Calculated properties

Formula	Space group	Case	Theory	Remark	Result
InGa3TeSe3	P1	As_Se defect (site 6 of 6), site fraction 1/12	r²SCAN+D3(BJ)	doubtful: the moment doesn't fit the electron count, so bands are partly filled on this k-mesh	calculated E_gap (HOMO-LUMO) 0.000 eV
Au6MgCu7	Amm2	-	PET-MAD-S 1.6 (machine-learned potential)	-	ΔHf -0.06 eV/atom
(100) Na2CdGeO4 surface	I-4	d_slab = 12.8 Å	HSE	-	calculated Eg (direct) 3.117 eV
(110) MnFeAs surface	F-43m	d_slab = 7.7 Å	GGA-PBEsol	doubtful	specific surface energy 1.89 J m-2
LiBa4B3N6	Im-3m	-	AK13	-	directionally averaged hole effective mass (harmonic mean) 0.971 m_e
CaIrO3-type sodium nickel fluoride	-	-	GGA-PBEsol	not the ground state; doubtful: two programs disagree under PBEsol	calculated width of the largest electronic gap close to EF 1.072 eV; calculated E_gap (HOMO-LUMO) 1.072 eV
(0001) Co2GaGe2 surface	P-3m1	d_slab = 9.4 Å	WC	-	N(E) within ~0.2 eV of EF 0.565 states/eV per atom
LaTlSSe	R3m	(11-20) surface, 10.7 Å film	rMS-RPBEl	doubtful: it includes the strain energy of another functional's geometry	specific surface energy 0.47 J m-2
Ti2CrCo	Fm-3m	-	r²SCAN	doubtful	N(E) within ~0.2 eV of EF 1.035 states/eV per atom; ⟨vF⟩ 3.236 10⁵ m/s; spin polarization near EF -34.85 %; modulus of rigidity (Hill average) 59.57 GPa; Young's modulus (Voigt–Reuss–Hill average) 149.5 GPa; elastic tensor component C11 160.6 GPa
Ta10CoIr	C2/m	-	TM	doubtful: it includes the strain energy of another functional's geometry	ΔHf -0.13 eV/atom
LiLa2FeO6	R-3	neutral Fe-on-La antisite, 40-atom cell	r²SCAN	not the ground state	average outward displacement of the defect's nearest neighbors -0.109 angstrom; largest host-atom relaxation distance 0.499 angstrom
Sr2HfPtO6	C2/m	In_Hf defect, site fraction 1/4	HSE	-	calculated width of the largest electronic gap close to EF 2.875 eV; calculated E_gap (HOMO-LUMO) 0.000 eV
Ga5PSb4	Imm2	-	PET-MAD-S 1.6 (machine-learned potential)	without LO-TO splitting	top zone-centre optical mode 336 cm-1
Ti8Pb3SiN4	R-3m	-	HISS	-	N(E) within ~0.4 eV of EF 0.443 states/eV per atom; mixing enthalpy with respect to R-3m Ti2PbN and R-3m Ti2SiN 39.32 meV/atom
Fe2Co2Ge	-	(0001) slab, roughly 12 angstroms thick, using the ordered phase's crystallographic axes, outermost iron atoms replaced by manganese	r²SCAN	-	calculated bandgap 0.00 eV
LuPb2	I4/mmm	-	GGA-PBEsol	-	N(E) within ~0.2 eV of EF 0.888 states/eV per atom; ⟨vF⟩ 6.095 10⁵ m/s